r²SCAN gives VRh<sub>2</sub>Ir<sub>8</sub> (space group C2/m) a mean interband ε2 from 800 to 2500 nm of 103.
r²SCAN+rVV10 predicts that Sr<sub>2</sub>Pt<sub>2</sub>Bi (space group C2/c) has a mean interband ε2 from 800 to 2500 nm of 18.
r²SCAN predicts that SrYSn<sub>6</sub> (space group P4/mmm) has a mean interband ε2 from 800 to 2500 nm of 67.
r²SCAN gives Ta<sub>3</sub>Au<sub>4</sub> (space group I4/mmm) a mean interband ε2 from 800 to 2500 nm of 36.
r²SCAN+rVV10 predicts that LiSbPo<sub>2</sub> (space group C2/c) has a mean interband ε2 from 800 to 2500 nm of 33.
r²SCAN gives Y3SbP2 (space group P-3m1) a mean interband ε2 from 800 to 2500 nm of 7.9.
r²SCAN gives La4Ni3Sn (space group Pmm2) a mean interband ε2 from 800 to 2500 nm of 34.
r²SCAN predicts that V3Mn4Fe (space group P4/mmm) has a mean interband ε2 from 800 to 2500 nm of 36.
r²SCAN gives La<sub>3</sub>Rh<sub>2</sub>Si<sub>3</sub> (space group Cmcm) a mean interband ε2 from 800 to 2500 nm of 26.
r²SCAN gives ScAu<sub>8</sub> (space group I4/mmm) a mean interband ε2 from 800 to 2500 nm of 47.
r²SCAN predicts that Ti<sub>5</sub>RuPd<sub>4</sub> (space group P4/mmm) has a mean interband ε2 from 800 to 2500 nm of 47.
r²SCAN predicts that Fe<sub>3</sub>In<sub>2</sub>S<sub>2</sub> (space group R-3m) has a mean interband ε2 from 800 to 2500 nm of 27.